We ran HSE on N on O's site next to Zn on Sn's site in rutile SnO2 in P42/mnm (charge -2, spin 1/2, about C2v symmetry, nucleus: Sn with 5 O at 2.07 to 2.10 Å and 1 N at 2.08 Å, 2.08 Å from the atom with the most spin, mean of 2 alike) (remark: the isotropic part lacks core polarization) and found that its smallest-magnitude ¹¹⁹Sn A-tensor principal component is 508 MHz, its A(¹¹⁹Sn) principal value (middle in magnitude) is 516 MHz and its A(¹¹⁹Sn) principal value (largest in magnitude) is 544 MHz.